Calculated properties

ordered SiSe1.5S0.5 in Cm; PBE+D3(BJ); volume per atom: 26.2 A^3/atom
α-PbO2-type SnO2, (100)-oriented surface, 9.6 Å film; PBE; CBM depth below vacuum: 6.87 eV; vs observed: SnO2 (P42/mnm): electron affinity 4.8 eV
FeCoNi2 in P4mm, (110)-oriented surface, 6.9 Å film; PBEsol; average nearest-neighbour interatomic distance: 2.393 Å; film thickness measured between the outermost atomic centers: 5.275 Å; separation of the closest pair of atoms: 2.357 Å
TiMoAl6 in P4/mmm, under -1.2% of biaxial strain in the (001) plane; r2SCAN; electronic density of states near the Fermi level (within about 0.4 eV): 0.269 states/eV per atom
KLiBiNbO6 in R3; MACE-MPA-0 (machine-learned potential); volume per atom: 13.8 A^3/atom
Ti2NiSn in Ama2, (100)-oriented surface, 4.6 Å film; r2SCAN; surface formation energy: 1.36 J/m²
Cd3SeS2 in Imm2; HSE06@PBE; calculated band gap: 1.69 eV
Mg2PCl in P-6m2, (11-20)-oriented surface, 11.2 Å film; LDA (remark: doubtful: it includes the strain energy of another functional's geometry); surface formation energy: 0.40 J/m²
ordered Rb0.5K1.5HgO2 in Amm2; PBEsol; directionally averaged hole effective mass (harmonic mean): 2.393 mₑ; energy relative to the composition-weighted average of K2HgO2 and Rb2HgO2 in their I4/mmm forms: 6.009 meV per atom
ordered Sn0.5Ge0.5N in Ima2, (010)-oriented surface, 11.5 Å film; r2SCAN+rVV10 (remark: doubtful: it includes the strain energy of another functional's geometry); surface formation energy: 1.41 J/m²
HfSSe, freestanding sheet; LDA; directionally averaged hole effective mass (harmonic mean): 0.167 mₑ
ordered Sn0.5Si0.5O2 in Cmmm, (010)-oriented surface, 15.9 Å film; PBE; calculated band gap: 1.72 eV